2H-WSe2 (P63/mmc) with a substitutional P_Se density of 6.7×10²⁰ cm⁻³ (2.08% of the Se sublattice), layered bulk, neutral dopants in a periodic supercell, undoped r2SCAN+rVV10 lattice parameters, without SOC; r2SCAN on r2SCAN+rVV10 geometries (remark: the same calculation in HSE06 missed its lab check); optical effective mass of the undoped host at the same hole concentration in the rigid-band approximation: 0.858 m0; rigid-band unscreened plasma energy of the pristine host at equal hole density: 1.04 eV
gas-phase dissociative electron attachment e⁻ + ZnCl2(OMe2) → ZnCl2⁻ + Me2O; CCSD(T)//ωB97X-D3(BJ) (remark: not checked against measurements); 0 K thermochemical limit for the reaction: -0.20 eV
hydroxylated monoclinic HfO2(-111) surface (2.3 terminal OH/nm², 2.3 bridging OH/nm²), F atom (bonded to Ta; accepting an H bond from O; one of 3 alike) of intact adsorbed TaF5, θ = 0.76 nm⁻²; PBEsol ΔSCF on r2SCAN+rVV10 geometries (remark: its lab check passed, but had no case like this; partly dissociated, with a bond stretched by over 18%; a bond of the surface opens); F 1s core ionization energy (relative to the vacuum level of the surface with no adsorbate, calibrated using one experimental peak): 690.10 eV
polar Pca2₁ phase of HfO2 with 6.25 cat.% Gd and compensating vacancies on 1.56% of O sites, +2% biaxial strain relative to the polar phase's (001) plane, lowest-energy orientation for this phase, one Hf30Gd2O63 SQS cell; HSE06 on r2SCAN+rVV10 geometries (remark: not checked against measurements); energy relative to the polar orthorhombic Pca2_1 film: -11.9 meV per formula unit
GaMe3 adsorbed on GaN(0001), with H on three in four of the top Ga atoms, adsorbed without dissociation, 0.95/nm²; ωB97M-V//r2SCAN+rVV10 (remark: not checked against measurements; the slab has an unscreened polarization field; at best metastable, as a reacted form is lower in r2SCAN+rVV10; a bond of the surface opens); energy of adsorption, negative when adsorption is favorable: -1.17 eV
indium aluminum arsenide In3AlAs4 (P-43m), point defect Cd_Al, ordered compound, μ_i set to the pure elements; rev-vdW-DF2 with HSE06 band edges (remark: not checked against measurements); ΔH_f (E_F = E_VBM + E_g/2): 1.36 eV; favored charge state for the Fermi level at the gap center: -1 e
Ga vacancy (V_Ga) near the heterojunction of pseudomorphic Al0.5Ga0.5N with GaN(0001), 4.2 Å into the GaN from interface 2 (N-face (000-1) GaN against Al0.5Ga0.5N), site bonded to 4 N; HSE06 (remark: one site in one model; this method missed its lab check); (-1/-2) charge transition level above the VBM of Al0.5Ga0.5N: 2.09 eV; thermodynamic transition level (-1/-2), energy below the conduction band edge of Al0.5Ga0.5N: 2.06 eV; (-2/-3) charge transition level above the VBM of GaN: 2.24 eV; thermodynamic transition level (-2/-3), energy below the conduction band edge of GaN: 0.97 eV; (-2/-3) charge transition level above the VBM of Al0.5Ga0.5N: 2.50 eV; thermodynamic transition level (-2/-3), energy below the conduction band edge of Al0.5Ga0.5N: 1.64 eV
4H-SiC (P63mc), vanadium (V, which isn't a vacancy) on Si's site next to a vacancy of Si, on the hexagonal site of Si and the quasi-cubic site of Si, net spin 1 μB at charge -2 and 0 μB at charge -3; r2SCAN (remark: the spin is unsure; may be a broken-symmetry spin state; such barriers missed their lab check, and real ones can be far lower); classical electron trapping barrier from configuration-coordinate potential energy curves, defect charge -2 before capture: 0.02 eV; Marcus barrier for conduction-band electron capture by the -2 charge state: 0.02 eV